First-principles data

formula & system & theory & remark & result \\
\hline
clean Si(001) 2×1 & reaction C2H2(g) → C2H2* (addition to dangling bonds; one C atom bonds to each site) at neighbouring atoms of two dimers in one row (bare Si and bare Si), 2.36 nm² cell & transition-state theory on RPBE//r2SCAN+rVV10 & r2SCAN+rVV10 missed its lab check on barriers; a barrierless path may exist; a higher saddle may lie on the way; a state with two lone dangling bonds may have a lower, spin-polarized form; other bonds change too; the saddle may be that of another motion & log₁₀ of the rate of crossing the barrier from the gas, per free site, in s⁻¹, at p = 1 Torr and T = 800 °C 2.9; log₁₀ of the rate of crossing the barrier from the gas, per free site, in s⁻¹, at p = 1 Torr and T = 1000 °C 2.9; base-10 logarithm of the rate constant (s⁻¹) at 400 °C, with the start of the path as the reference state 10.3; base-10 logarithm of the rate constant (s⁻¹) at 600 °C, with the start of the path as the reference state 11.1; base-10 logarithm of the rate constant (s⁻¹) at 800 °C, with the start of the path as the reference state 11.6; base-10 logarithm of the rate constant (s⁻¹) at 1000 °C, with the start of the path as the reference state 12.0 \\
low-cristobalite SiO$_2$(101) carrying 4.9 single silanol (≡Si–OH) sites per nm² & etch step (*O)3Si(CF3) + HCl(g) → (*O)2SiCl(CF3) + *OH (HCl breaking the Si-O back bond), 1.63 nm² cell & transition-state theory on HSE06-D3(BJ)//r2SCAN+rVV10 & r2SCAN+rVV10 missed its lab check on barriers & base-10 logarithm of the reaction rate in s⁻¹ per unoccupied site, starting from the gaseous reactant at 1 Torr and 25 °C -20.1; base-10 logarithm of the reaction rate in s⁻¹ per unoccupied site, starting from the gaseous reactant at 1 Torr and 250 °C -10.6; base-10 logarithm of the reaction rate in s⁻¹ per unoccupied site, starting from the gaseous reactant at 1 Torr and 600 °C -5.5; base-10 logarithm of the first-order rate constant in s⁻¹ for reaction of the adsorbed reactant at 25 °C -16.6; base-10 logarithm of the first-order rate constant in s⁻¹ for reaction of the adsorbed reactant at 250 °C -4.5; base-10 logarithm of the first-order rate constant in s⁻¹ for reaction of the adsorbed reactant at 600 °C 1.9 \\
hydrogen-passivated Si$_{0.5}$Ge$_{0.5}$(100)-2×1 surface with a single H bonded to every dimer atom & etch step (*Ge)2(*GeH)SiH + HF(g) → (*Ge)(*GeH)SiHF + *GeH (HF breaking the Si-Ge back bond), at the Si that starts bonded to H at 1.49, Ge at 2.38, Ge at 2.39 and Ge at 2.45 Å, whose 2.39 Å bond breaks, 1.22 nm² cell & transition-state theory on RPBE//r2SCAN+rVV10 & r2SCAN+rVV10 missed its lab check on barriers; one random arrangement of the alloy & base-10 logarithm of the reaction rate in s⁻¹ per unoccupied site, starting from the gaseous reactant at 1 Torr and 25 °C -22.9; base-10 logarithm of the reaction rate in s⁻¹ per unoccupied site, starting from the gaseous reactant at 1 Torr and 250 °C -11.7; base-10 logarithm of the reaction rate in s⁻¹ per unoccupied site, starting from the gaseous reactant at 1 Torr and 600 °C -5.6 \\